Simulation summary

formula  symmetry  case  functional  remark  result
amorphous InGaZnO4  -  In atom (neighbours O at 2.09, 2.09, 2.14 and 2.30 Å; H at 1.84 Å; nearest metal Ga at 3.14 Å; 1.84 Å from the defect) at an O vacancy holding one H (charge -1; as H on metal; the missing O was bonded to 1 In, 2 Ga and 1 Zn; nearest metals Ga at 2.0 Å, Zn at 2.0 Å, Ga at 2.2 Å, In at 2.4 Å and Zn at 3.3 Å)  r²SCAN ΔSCF  not checked against measurements; a learned potential made the glass; it may ionize in a larger cell; metals trap two of the electrons, and in HSE06 such forms are almost never as stable as charge +1; without the cell's charged background, about 0.2 eV higher per unit of positive charge  In 3d core-level shift (CLS) from the mean In binding energy in the pristine film -0.44 eV
Bi_6/α-Al₂O₃(0001) (clean surface)  -  lowest form found, unreacted with the surface  r²SCAN+rVV10  this method missed its lab check  binding energy per atom relative to isolated adatoms (positive = bound) 1.36 eV; binding energy of one atom to the rest of the adsorbed cluster, relative to an isolated adatom (positive if bound) 1.65 eV; energy released per atom on forming the adsorbed cluster from free gas-phase atoms (positive if exothermic) 2.26 eV; splitting energy into 4-atom + 2-atom adsorbed clusters 0.80 eV; splitting energy into 3-atom + 3-atom adsorbed clusters 0.90 eV
single Bi atom on free-standing monolayer 1H-WSe₂ with a single W vacancy  -  -  r²SCAN+rVV10  not checked against measurements; assumes that the spin changes freely; leaving the opening costs more  permeation barrier across the sheet, referenced to the lowest-energy site 2.42 eV
freestanding (100)-oriented film of rocksalt AlN (Fm-3m, 4 cation layers thick)  -  bare  one-shot HSE06 on r²SCAN+rVV10 orbitals and geometries  this method missed its lab check; the k-mesh can miss a band edge  IE from the bulk valence band edge (two-face mean) 5.36 eV
Mo/N-terminated β-Mo₂N(001) with adsorbed Mo(NH₃)(CO)₃  -  -  rev-vdW-DF2  -  r(Mo–O) within the adsorbate 2.15 Å; r(Mo–N) within the adsorbate 2.23 Å
C  Fd-3m  interstitial Si, neutral, 2 unpaired electrons  r2SCAN  -  on-site spring constant k_min of silicon in the most compliant direction 41.0 eV/Å²; intermediate principal value of the onsite force-constant tensor Φii of the silicon atom 50.2 eV/Å²; largest eigenvalue of the on-site force-constant matrix of Si 57.2 eV/Å²
single gas-phase pair of neutral Fe and Se atoms  -  lowest electronic state found, head-on collision, by centre-of-mass energy  scalar-relativistic PBE0  not checked against measurements  distance of closest approach r0 at E = 1000 eV 0.557 Å; distance of closest approach r0 at E = 3000 eV 0.3895 Å
alpha-GaN  -  nitrogen vacancies, charge +1, no free-carrier scattering, averaged over directions  PBEsol (partly with r²SCAN force constants) + T-matrix and Boltzmann transport  the same calculation in r2SCAN missed its lab check on dopants that give free carriers; the defect's scattering is probably a little low; a lower structure may have been missed; this charge state may not be the stable one  concentration of defects at which the phonon thermal conductivity at 300 K falls by 10% 3.2e+18 cm^-3; concentration of defects at which the phonon thermal conductivity at 300 K falls by 50% 5.5e+19 cm^-3
non-crystalline SiO₂ with 4.1 surface OH groups per square nanometer  -  reaction O-[C3H9Si]* + Hf(MeCp)2Me(OMe) → O-Hf(MeCp)2(OMe)* + [C3H9Si]Me (Hf(MeCp)2Me(OMe) = methoxo(methyl)bis(methylcyclopentadienyl)hafnium) at a full inhibitor layer of (dimethylamino)trimethylsilane (bound by SiMe3(NMe2) + H* → SiC3H9* + C2H7N; 2.8 per nm²), less one molecule per cell,, 1.45 nm² cell, gas at 10 Pa  transition-state theory on ωB97M-V//r²SCAN+rVV10  not checked against measurements; a spectator ligand has slipped on or left its metal; an unconfirmed saddle; one patch of a glass that a learned potential made; the separated products may be too high; the slab has a lower form; with estimated vibrations  log₁₀ of the net reaction rate per surface site (s⁻¹) at 150 °C, side reactions ignored -21.3; log₁₀ of the net reaction rate per surface site (s⁻¹) at 250 °C, side reactions ignored -18.0; log₁₀ of the net reaction rate per surface site (s⁻¹) at 350 °C, side reactions ignored -15.8
wurtzite ZnO alloyed with Na and Y at 8.33% and 8.33% of the cation sites, respectively  -  stress-free, one quasi-random Zn40Na4Y4O48 cell  LDA  the same calculation in r2SCAN+rVV10 missed its lab check  ε∞ (E ⊥ c) 4.64; extraordinary component of the high-frequency dielectric tensor, E ∥ c 4.67
amorphous In-Ga-O with In:Ga = 1:2  -  In atom (neighbours O at 2.05, 2.05, 2.07 and 2.16 Å; nearest metal Ga at 3.15 Å; 2.72 Å from the defect) at an O vacancy (charge +1; the missing O was bonded to 2 In and 1 Ga; nearest metals Ga at 1.9 Å, In at 2.7 Å, Ga at 3.0 Å, Ga at 3.2 Å and In at 3.2 Å)  LAK on r²SCAN geometries  a learned potential made the glass; it may ionize in a larger cell; this form is never the stable one in HSE06  s-orbital spin population in the atom's PAW sphere 0.001 electrons; l = 1 projected spin population in the atom's PAW augmentation sphere -0.001 electrons; d-projected spin population within the atomic PAW sphere 0.001 electrons
glassy MgSiO₃  -  reaction Si-O + HF → Si-F + H-O of one molecule with one Si-O bond, at one 1.61 Å bond picked as typical, with the attacked Si bonded to 4 O, and the leaving O to 2 Si and 1 Mg at angles of 126° and 130° to the bond, at the transition state  r²SCAN+rVV10  a learned potential made the glass; other bonds change too; the attacked bond doesn't fully break; a higher saddle may lie on the way  imaginary vibrational frequency with the remaining glass atoms frozen 37 1/cm; leaving-group distance d(Si–O_lg) at the attacked Si 1.64 Å; distance from the molecule-derived F to the attacked Si site 2.28 Å; separation of the migrating hydrogen from the molecule-derived fluorine 1.99 Å; r(leaving O···transferred H) 0.98 Å
HCl adsorbate on the Al termination of θ-CuAl₂(001) with an existing oxygen adlayer of 13.7 atoms nm⁻²  -  1.46 nm² cell  r²SCAN+rVV10//rev-vdW-DF2  the same calculation in rev-vdW-DF2 missed its lab check on clean surfaces; the surface itself rearranges; the layer rearranges into a lower form than its reference; an adsorbed state may be short-lived; the layer has a lower arrangement that the search missed; may include a further rebuilding of the surface  adsorption energy, with more negative values meaning stronger binding -0.02 eV
bare CoSi2(111), ending in a Si-Co-Si trilayer  -  N atom (bonded to 2 C and Sn, and to Si of the surface; N-C 1.48 to 1.49 Å, N-Sn 2.33 Å, N-surface Si 1.94 Å) of intact adsorbed Sn(NMe2)4, coverage 0.91 per nm²  PBEsol ΔSCF on r²SCAN+rVV10 geometries  not checked against measurements; partly dissociated, with a bond stretched by over 18%; at best metastable, as a reacted form is lower  work-function-corrected N 1s binding energy shift (adsorbate-free surface Φ added) from N bonded to 2 C and Sn in tetrakis(dimethylamido)tin(IV) vapour 0.98 eV
the gas-phase dissociation GeHMeCl → GeMeCl + H  -  -  ωB97M-V//ωB97X-D3(BJ)  not checked against measurements  bond dissociation energy D_0 1.77 eV
amorphous InGaZnO_x (In/Ga/Zn molar ratio 3/1/2)  -  O atom (neighbours Zn at 2.00 Å (which has 4 O), In at 2.12 Å (5 O), In at 2.16 Å (4 O), Zn at 2.49 Å (5 O); 2.7 Å from the defect) at an O vacancy (charge +1; the missing O was bonded to 3 In and 1 Zn; nearest metals Zn at 1.7 Å, In at 2.1 Å, In at 2.4 Å, In at 2.7 Å and In at 3.4 Å)  r2SCAN  a learned potential made the glass; it may ionize in a larger cell; this form is never the stable one in HSE06  s-orbital spin population in the atom's PAW sphere 0.007 electrons; l = 1 projected spin population in the atom's PAW augmentation sphere 0.083 electrons
gaseous YCl2I  -  name: dichloroiodoyttrium  binary-encounter-Bethe (BEB) theory on Hartree-Fock orbitals with an ωB97M-V threshold  not checked against measurements; Hartree-Fock's electronic state may differ from DFT's  maximum total electron-impact ionization cross section 15.1 Å²; incident electron energy at maximum ionization cross section 62 eV
Mg/Zr co-substituted wurtzite-type AlN with cation fractions x_Mg = 25% and x_Zr = 25% and the dopants segregated into completely filled [0001] columns  -  stress-free, Al24Mg12Zr12N48 cell, single domain  r2SCAN  not checked against measurements  piezoelectric stress coefficient e33 2.75 C m⁻²; piezoelectric stress coefficient e31 -0.78 C m⁻²; piezoelectric stress coefficient e15 -0.22 C m⁻²; piezoelectric stress constant e31,f of a clamped thin film -2.30 C m⁻²
Ge on Ta's site in amorphous TaN  -  mean over sites  r2SCAN  a learned potential made the glass  QTAIM charge of Ge 0.57 e; V_Bader(Ge) 13.8 Å³; Ge magnetic moment 0.0 Bohr magnetons; shortest interatomic distance from Ge 1.97 Å
TiSi₂  No. 70  V_Ti migration, self-diffusion, axes a < b < c  PBEsol on r²SCAN geometries  not checked against measurements; an upper bound; activation energies built on it missed their lab check  migration energy along [011] 3.85 eV; Em (3D), upper bound 4.82 eV
Al,Gd-codoped t-ZrO₂ (P42/nmc) with 6.25% Al and 6.25% Gd on the cation sublattice and 3.12% of O sites vacant for charge compensation  -  stress-free, one quasi-random Zr28Al2Gd2O62 cell  r²SCAN+rVV10  this method missed its lab check; a more distorted form of the stress-free polar phase is lower  energy relative to the polar orthorhombic Pca2_1 phase -63.0 meV per formula unit
polar orthorhombic (Pca21) ZrO₂ with La on 12.5% of the cation sites and Ta on 12.5% of the cation sites  -  stress-free, one quasi-random Zr24La4Ta4O64 cell, uniform polarization reversal through the tetragonal structure  r²SCAN+rVV10  the polar phase is strongly distorted  anion switching displacement relative to the cations (mean) 0.429 Å; average effective charge carried by an anion during switching -1.98 e
amorphous In-Ga-Zn oxide (In:Ga:Zn = 2:2:1)  -  Ga atom (bonded to 4 O at 1.82 to 1.91 Å) (the higher in coupling of 2 such), defect-free, quenched sample 6  HSE06 on r²SCAN geometries  such values missed their lab check; a learned potential made the glass  quadrupole interaction constant C_Q of the ⁷¹Ga nucleus 25.9 MHz
4H-SiC  No. 186  Li interstitial defect, in the lowest form on its migration path  HSE06  a rival form or path lies close; not checked against measurements  relaxation volume for q = +1, EF at the VBM 4.6 Å³; relaxation volume in charge state +1 with the Fermi level at the conduction band minimum 5.0 Å³